Within DFT-PBEsol, AlCuPtRu [F4̄3m] is found to have an elastic stiffness coefficient c44 of 135.5 GPa, a direction-averaged Drude plasma frequency of 5.156 eV, a direction-averaged ρλ of 7.211 10⁻¹⁶ Ω m², a ν_H of 0.317, a polycrystalline longitudinal elastic wave velocity v_l of 5.360 km/s and a transverse wave speed c_T in a polycrystalline solid of 2.776 km/s.
Within rVV10, Cu2HgSnSe3Te [Cm] (remark: doubtful: it includes the strain energy of another functional's geometry) is found to have a ΔE_f of -0.18 eV atom⁻¹.
F₂KTl [R3̄m] was studied in PET-MAD-S 1.6 (machine-learned potential), where its min. optical phonon freq. at Γ (imag. as negative) equals 40.11 cm-1.
Within DFT (LDA), Al₃GaGe₂Sc₃ [P6̄2m] is found to have an average volume per atom of 16.8 A^3/atom.
Li2AgBiBr6 [R3] (+1% biaxial strain in the (0001) plane) was studied in DFT-r2SCAN, where its ε_s equals 15.4.
AgCaCuSi₂ [I4̄m2] (at 3 GPa) was studied in DFT-r2SCAN (remark: without LO-TO splitting), where its top zone-centre optical mode equals 459 cm-1.
CdNa₂Se₂SiTe₂ [C2] was studied in PBEsol+D3 (remark: doubtful: it includes the strain energy of another functional's geometry), where its ΔE_f equals -0.59 eV atom⁻¹.
TaAgAl [I4mm] was studied in DFT-PBEsol, where its DOS near E_F (about ±0.2 eV) equals 0.495 states/eV per atom, its mean Fermi speed equals 3.987 10⁵ m/s, its arithmetic mean of the Voigt and Reuss shear moduli equals 57.08 GPa, its VRH Young's modulus equals 152.1 GPa, its elastic stiffness coefficient c11 equals 280.8 GPa and its elastic stiffness coefficient c12 equals 65.86 GPa.
GaHf₃Rh₆Zn₂ [Immm] was studied in DFT-r2SCAN (remark: without LO-TO splitting), where its top zone-centre optical mode equals 204 cm-1.
Ca₃O₄Zn [Cmmm] (-0.8% uniaxial strain along [001]) was studied in DFT-r2SCAN (remark: without LO-TO splitting), where its top zone-centre optical mode equals 530 cm-1.
L12 CoNi₃ was studied in RPA@PBEsol (remark: doubtful: it includes the strain energy of another functional's geometry), where its ΔE_f equals 0.00 eV atom⁻¹.
Cd₂InN [P6₃/mmc] was studied in DFT (LDA), where its DOS near E_F (about ±0.2 eV) equals 0.464 states/eV per atom.
IrMgPtSc [F4̄3m] was studied in DFT-PBEsol, where its bulk resistivity at room temperature equals 7.5 μΩ·cm.
Within B3LYP, Ag2AlBSe4 [I-4] is found to have a calculated E_gap of 2.70 eV.
Within vdW-DF-cx, Al₂BP₃ [P3m1] (-1.5% biaxial strain in the (0001) plane, other dimensions held) is found to have a calculated E_gap of 0.78 eV.
Ge₂O₆Zr [P3̄1m] was studied in GW (G₀W₀@r2SCAN), where its calculated E_gap equals 5.64 eV.